According to RPBE-D3//r²SCAN+rVV10, CrO2Cl2 on the hydroxylated (0001) face of alpha-phase Al2O3 bearing 15.3 bridging OH nm⁻² (molecularly adsorbed at 0.73 per nm²) (remark: not checked against measurements; the gap nearly closes, so it's sensitive to the cell and method) has an adsorption energy (negative if bound) of -0.62 eV. According to r²SCAN+rVV10, Cu(111) with adsorbed AlCl and no other surface species or termination layer (molecularly adsorbed at 1.14 per nm²) (remark: this method missed its lab check) has an adsorption energy (negative if bound) of -2.66 eV. At the rev-vdW-DF2//r²SCAN+rVV10 level, VO(OiPr)3 adsorbed on α-cristobalite SiO2(101) with 4.9 single silanols per nm² (molecularly adsorbed at 0.61 per nm²) (remark: the same calculation in r2SCAN+rVV10 missed its lab check) shows an adsorption energy (negative if bound) of -1.24 eV. At the RPA@PBEsol//r²SCAN+rVV10 level, H2O/Si0.5Ge0.5(100) with OH bonded to the dimer Si and H bonded to the dimer Ge, alternating from side to side along the row (molecularly adsorbed at 0.82 per nm²) (remark: not checked against measurements; one random arrangement of the alloy) shows an adsorption energy (negative if bound) of -0.54 eV.